Computed values

formula; symmetry; case; method; remark; result
LuMoO4Cl; P-1; +1% biaxial strain in the (001) plane; DFT-HSE06; -; theoretical E_g 4.01 eV
monoclinic Al₃As₃Ga₂Sb₂; Cm, #8; -; DFT-HSE06; -; wavenumber of the lowest-lying optical phonon at the Brillouin zone centre (negative if imaginary) 57.43 1/cm
rhombohedral Ge₄N₃P₅; R3, #146; -; optB88-vdW; -; mean atomic volume 15.5 Å3/atom
face-centered cubic platinum; -; +2.25% biaxial strain in the (111) plane, other dimensions held; DFT-HSE06; -; "density of states within about 0.2 eV of the Fermi energy 1.415 states/eV per atom; average Fermi velocity 4.979 10⁵ m/s"
monoclinic Ag₄C₂O₅S; Pm, #6; -; r2SCAN+D4; -; mean atomic volume 13.5 Å3/atom
L12 Fe₃Ga; -; +2% biaxial strain in the (001) plane, other dimensions held; LAK; -; magnetic moment per atom 2.02 μ_B/atom
NbCo2Pt; Fm-3m; -; SevenNet-0 (machine-learned potential); doubtful: the cell is unstable against strain in DFT; "elastic tensor component C11 110.7 GPa; elastic tensor component C12 221.4 GPa; elastic tensor component C44 -8.61 GPa"
tetragonal Co₂B (dicobalt boride); I4/mcm, #140; +1.6% biaxial strain in the (001) plane; DFT-HSE06; -; wavenumber of the lowest-lying optical phonon at the Brillouin zone centre (negative if imaginary) -616.5 1/cm
tetragonal CaIr₂PSi; I4mm, #107; -; HISS; -; density of states within about 0.2 eV of the Fermi energy 0.176 states/eV per atom
hexagonal PRhTa; P-62m, #189; -; MACE-MPA-0 (machine-learned potential); -; "shear modulus (VRH average) 91.95 GPa; E_VRH 244.2 GPa; elastic tensor component C11 351.6 GPa; elastic tensor component C12 169.7 GPa; elastic tensor component C13 186.4 GPa; elastic tensor component C33 340.9 GPa"
ScVB4; P6/mmm; -; r2SCAN+SOC; -; E_f -0.89 eV atom⁻¹
cubic HfNi₄Ti; F-43m, #216; -; vdW-DF2; doubtful: it includes the strain energy of another functional's geometry; E_f -0.34 eV atom⁻¹